Simulation summary

1. CoSr2LiN2 [P42/mnm], neutral nitrogen-site vacancy (V_N), 24-atom supercell, referenced to the pure elements: PBE E_form 2.8 eV
2. Nb4AsP3 [Cm], neutral niobium-site vacancy (V_Nb) (site 2 of 4), 24-atom supercell, referenced to the pure elements: MACE-MPA-0 (machine-learned potential) E_form 2.9 eV
3. Sn3S5Se [P3m1], neutral sulfur-site vacancy (V_S) (site 1 of 5), 36-atom supercell, referenced to the pure elements: PBE+D3(BJ) (remark: doubtful) E_form 1.8 eV
4. Pb12Ca3Sr [Im-3m], neutral lead-site vacancy (V_Pb), 32-atom supercell, referenced to the pure elements: PBE+D3(BJ) (remark: doubtful: it includes the strain energy of another functional's geometry) E_form 1.3 eV
5. Sn2Si4C5Ge [Pm], neutral lithium in an interstitial position (Li_i), 24-atom supercell, referenced to the pure elements: PBEsol E_form -0.2 eV
6. hafnium tritelluride, neutral hafnium-site vacancy (V_Hf) in a sheet, 32-atom host supercell, Hf-rich regime: PBEsol (remark: doubtful) E_form 4.1 eV
7. Ge4S2SeTe [Pm], neutral Ge vacancy (site 1 of 4), 32-atom cell, from the pure elements: LDA (remark: doubtful: it includes the strain energy of another functional's geometry) E_form 1.3 eV
8. WZ indium monoarsenide, neutral arsenic-on-indium antisite defect (As_In), 36-atom host supercell, As-rich regime: r²SCAN E_form 1.2 eV